First-principles data

r2SCAN+DMFT at 600 K with a fixed double counting, paramagnetic gives V3Ti4LiN8 (R-3m) (double counting: fixed, bands: r2scan, kelvin: 600) a DMFT spectral gap in the paramagnetic state of 0.0 eV, a maximum single-axis long-lived local moment of the paramagnetic phase from DMFT of 0.68 μB and a largest single-axis instantaneous local moment from dynamical mean-field theory of 1.84 μB.
r2SCAN+DMFT at 600 K with a fixed double counting, paramagnetic predicts that NiCo4 (P213) (double counting: fixed, bands: r2scan, kelvin: 600) has a DMFT spectral gap in the paramagnetic state of 0.0 eV, a maximum single-axis long-lived local moment of the paramagnetic phase from DMFT of 0.79 μB and a largest single-axis instantaneous local moment from dynamical mean-field theory of 1.60 μB.
r2SCAN+DMFT at 600 K with a fixed double counting, paramagnetic gives NiPd4 (P-3m1) (double counting: fixed, bands: r2scan, kelvin: 600) a DMFT spectral gap in the paramagnetic state of 0.0 eV, a maximum single-axis long-lived local moment of the paramagnetic phase from DMFT of 0.66 μB and a largest single-axis instantaneous local moment from dynamical mean-field theory of 1.07 μB.
PBEsol+DMFT at 600 K with a fixed double counting, paramagnetic gives AgPd4Ni3 (P4/mmm) (double counting: fixed, bands: pbesol, kelvin: 600) a DMFT spectral gap in the paramagnetic state of 0.0 eV, an effective mass enhancement from dynamical mean-field theory of 2.21, a coefficient of the T-linear electronic heat capacity per formula unit in DMFT of 94.3 mJ/(mol K²), a maximum single-axis long-lived local moment of the paramagnetic phase from DMFT of 0.63 μB and a largest single-axis instantaneous local moment from dynamical mean-field theory of 1.07 μB.
r2SCAN+DMFT at 600 K with a fixed double counting, paramagnetic gives VCr2MnTe6 (R-3) (double counting: fixed, kelvin: 600) a DMFT spectral gap in the paramagnetic state of 0.0 eV, a maximum single-axis long-lived local moment of the paramagnetic phase from DMFT of 3.78 μB and a largest single-axis instantaneous local moment from dynamical mean-field theory of 3.92 μB.
PBEsol+DMFT at 600 K with a fixed double counting, paramagnetic gives Ni2Fe4Y3Ge6 (I4/mmm) (double counting: fixed, bands: pbesol, kelvin: 600) a DMFT spectral gap in the paramagnetic state of 0.0 eV, an effective mass enhancement from dynamical mean-field theory of 1.67, a coefficient of the T-linear electronic heat capacity per formula unit in DMFT of 57.9 mJ/(mol K²), a maximum single-axis long-lived local moment of the paramagnetic phase from DMFT of 0.71 μB and a largest single-axis instantaneous local moment from dynamical mean-field theory of 1.87 μB.
PBEsol+DMFT at 600 K with a fixed double counting, paramagnetic predicts that Pd2Co7S8 (R3m) (double counting: fixed, bands: pbesol, kelvin: 600) has a DMFT spectral gap in the paramagnetic state of 0.0 eV, an effective mass enhancement from dynamical mean-field theory of 1.39, a coefficient of the T-linear electronic heat capacity per formula unit in DMFT of 28.6 mJ/(mol K²), a maximum single-axis long-lived local moment of the paramagnetic phase from DMFT of 0.19 μB and a largest single-axis instantaneous local moment from dynamical mean-field theory of 1.51 μB.
r2SCAN+DMFT at 600 K with a fixed double counting, paramagnetic predicts that Ni2Cu2KS3 (P4mm) (double counting: fixed, bands: r2scan, kelvin: 600) has a DMFT spectral gap in the paramagnetic state of 0.0 eV, an effective mass enhancement from dynamical mean-field theory of 1.50, a coefficient of the T-linear electronic heat capacity per formula unit in DMFT of 20.2 mJ/(mol K²), a maximum single-axis long-lived local moment of the paramagnetic phase from DMFT of 0.20 μB and a largest single-axis instantaneous local moment from dynamical mean-field theory of 1.02 μB.
PBEsol+DMFT at 600 K with a fixed double counting, paramagnetic predicts that Al5Ru2Fe4Nb (P2/m) (double counting: fixed, bands: pbesol, kelvin: 600) has a DMFT spectral gap in the paramagnetic state of 0.0 eV, an effective mass enhancement from dynamical mean-field theory of 2.10, a coefficient of the T-linear electronic heat capacity per formula unit in DMFT of 68.3 mJ/(mol K²), a maximum single-axis long-lived local moment of the paramagnetic phase from DMFT of 0.84 μB and a largest single-axis instantaneous local moment from dynamical mean-field theory of 1.88 μB.
r2SCAN+DMFT at 600 K with a fixed double counting, paramagnetic predicts that Sn4Co2Fe2HfSc3 (Pm) (double counting: fixed, bands: r2scan, kelvin: 600) has a DMFT spectral gap in the paramagnetic state of 0.0 eV, a maximum single-axis long-lived local moment of the paramagnetic phase from DMFT of 1.23 μB and a largest single-axis instantaneous local moment from dynamical mean-field theory of 2.10 μB.
PBEsol+DMFT at 600 K with a fixed double counting, paramagnetic predicts that Co4Fe4Li7As8 (Pmm2) (double counting: fixed, kelvin: 600) has a DMFT spectral gap in the paramagnetic state of 0.0 eV, an effective mass enhancement from dynamical mean-field theory of 1.60, a coefficient of the T-linear electronic heat capacity per formula unit in DMFT of 34.2 mJ/(mol K²), a maximum single-axis long-lived local moment of the paramagnetic phase from DMFT of 0.70 μB and a largest single-axis instantaneous local moment from dynamical mean-field theory of 1.99 μB.
r2SCAN+DMFT at 600 K with a fixed double counting, paramagnetic gives Fe2AcGe2 (C2/m) a DMFT spectral gap in the paramagnetic state of 0.0 eV, a largest single-axis instantaneous local moment from dynamical mean-field theory of 2.10 μB and a maximum single-axis long-lived local moment of the paramagnetic phase from DMFT of 1.12 μB.
r2SCAN+DMFT at 600 K with a fixed double counting, paramagnetic predicts that Mn2Ti4N (Fd-3m) (double counting: fixed, bands: r2scan, kelvin: 600) has a DMFT spectral gap in the paramagnetic state of 0.0 eV, an effective mass enhancement from dynamical mean-field theory of 1.29, a coefficient of the T-linear electronic heat capacity per formula unit in DMFT of 21.6 mJ/(mol K²), a maximum single-axis long-lived local moment of the paramagnetic phase from DMFT of 0.44 μB and a largest single-axis instantaneous local moment from dynamical mean-field theory of 2.09 μB.
PBEsol+DMFT at 600 K with U = 8.1 eV, paramagnetic gives calcite-type VBO3 (R-3c) (u: 8.1, double counting: following, bands: pbesol, kelvin: 600) a DMFT spectral gap in the paramagnetic state of 2.4 eV, a maximum single-axis long-lived local moment of the paramagnetic phase from DMFT of 1.98 μB and a largest single-axis instantaneous local moment from dynamical mean-field theory of 2.14 μB.
r2SCAN+DMFT at 600 K with a fixed double counting, paramagnetic gives SnMn6Nb2Ti3 (P-3m1) (double counting: fixed, bands: r2scan, kelvin: 600) a DMFT spectral gap in the paramagnetic state of 0.0 eV, a maximum single-axis long-lived local moment of the paramagnetic phase from DMFT of 0.91 μB and a largest single-axis instantaneous local moment from dynamical mean-field theory of 2.25 μB.
PBEsol+DMFT at 600 K with a fixed double counting, paramagnetic gives TiFe3N4 (I-42m) (double counting: fixed, bands: pbesol, kelvin: 600) a DMFT spectral gap in the paramagnetic state of 0.0 eV, an effective mass enhancement from dynamical mean-field theory of 1.42, a coefficient of the T-linear electronic heat capacity per formula unit in DMFT of 19.6 mJ/(mol K²), a maximum single-axis long-lived local moment of the paramagnetic phase from DMFT of 0.36 μB and a largest single-axis instantaneous local moment from dynamical mean-field theory of 1.83 μB.
PBEsol+DMFT at 600 K with a fixed double counting, paramagnetic gives VTi2Ba3N6 (P4/nmm) (double counting: fixed, bands: pbesol, kelvin: 600) a DMFT spectral gap in the paramagnetic state of 0.0 eV, an effective mass enhancement from dynamical mean-field theory of 3.85, a coefficient of the T-linear electronic heat capacity per formula unit in DMFT of 38.4 mJ/(mol K²), a maximum single-axis long-lived local moment of the paramagnetic phase from DMFT of 0.90 μB and a largest single-axis instantaneous local moment from dynamical mean-field theory of 1.73 μB.
r2SCAN+DMFT at 600 K with a fixed double counting, paramagnetic predicts that Ti2RuOs (Fm-3m) (double counting: fixed, bands: r2scan, kelvin: 600) has a DMFT spectral gap in the paramagnetic state of 0.0 eV, an effective mass enhancement from dynamical mean-field theory of 1.07, a coefficient of the T-linear electronic heat capacity per formula unit in DMFT of 1.7 mJ/(mol K²), a maximum single-axis long-lived local moment of the paramagnetic phase from DMFT of 0.03 μB and a largest single-axis instantaneous local moment from dynamical mean-field theory of 1.53 μB.
r2SCAN+DMFT at 600 K with a fixed double counting, paramagnetic gives tau-boride Al3Co20B6 (double counting: fixed, bands: r2scan, kelvin: 600) a DMFT spectral gap in the paramagnetic state of 0.0 eV, a maximum single-axis long-lived local moment of the paramagnetic phase from DMFT of 0.44 μB and a largest single-axis instantaneous local moment from dynamical mean-field theory of 1.46 μB.
PBEsol+DMFT at 600 K with a fixed double counting, paramagnetic gives Fe14W3Ta9 (R3m) (double counting: fixed, bands: pbesol, kelvin: 600) a DMFT spectral gap in the paramagnetic state of 0.0 eV, an effective mass enhancement from dynamical mean-field theory of 1.83, a coefficient of the T-linear electronic heat capacity per formula unit in DMFT of 202.7 mJ/(mol K²), a maximum single-axis long-lived local moment of the paramagnetic phase from DMFT of 0.84 μB and a largest single-axis instantaneous local moment from dynamical mean-field theory of 1.98 μB.
r2SCAN+DMFT at 600 K with a fixed double counting, paramagnetic predicts that Ni2CoAc (R-3m) (double counting: fixed, bands: r2scan, kelvin: 600) has a DMFT spectral gap in the paramagnetic state of 0.0 eV, a maximum single-axis long-lived local moment of the paramagnetic phase from DMFT of 0.46 μB and a largest single-axis instantaneous local moment from dynamical mean-field theory of 1.47 μB.
PBEsol+DMFT at 600 K with a fixed double counting, paramagnetic gives V5Li8S14 (P21/m) (double counting: fixed, bands: pbesol, kelvin: 600) a DMFT spectral gap in the paramagnetic state of 0.0 eV, an effective mass enhancement from dynamical mean-field theory of 2.14, a coefficient of the T-linear electronic heat capacity per formula unit in DMFT of 134.0 mJ/(mol K²), a maximum single-axis long-lived local moment of the paramagnetic phase from DMFT of 1.05 μB and a largest single-axis instantaneous local moment from dynamical mean-field theory of 1.91 μB.
r2SCAN+DMFT at 600 K with a fixed double counting, paramagnetic predicts that FeMgY4 (F-43m) (double counting: fixed, bands: r2scan, kelvin: 600) has a DMFT spectral gap in the paramagnetic state of 0.0 eV, an effective mass enhancement from dynamical mean-field theory of 1.16, a coefficient of the T-linear electronic heat capacity per formula unit in DMFT of 24.4 mJ/(mol K²), a maximum single-axis long-lived local moment of the paramagnetic phase from DMFT of 0.53 μB and a largest single-axis instantaneous local moment from dynamical mean-field theory of 1.84 μB.
PBEsol+DMFT at 600 K with a fixed double counting, paramagnetic predicts that Fe2CrP3 (Pnma) (double counting: fixed, bands: pbesol, kelvin: 600) has a DMFT spectral gap in the paramagnetic state of 0.0 eV, an effective mass enhancement from dynamical mean-field theory of 1.98, a coefficient of the T-linear electronic heat capacity per formula unit in DMFT of 37.4 mJ/(mol K²), a maximum single-axis long-lived local moment of the paramagnetic phase from DMFT of 1.15 μB and a largest single-axis instantaneous local moment from dynamical mean-field theory of 2.23 μB.